First-principles data

According to GGA-PBE, CoNi2Fe (P4/mmm) has an energy relative to the composition-weighted average of Ni3Fe and Co3Fe in their Pm-3m forms of -10.84 meV per atom, a Poisson's ratio (Voigt–Reuss–Hill average) of 0.284, a polycrystalline longitudinal elastic wave velocity vl of 6.161 km/s, a polycrystalline transverse sound velocity of 3.385 km/s and a Debye temperature (elastic) of 503.7 K.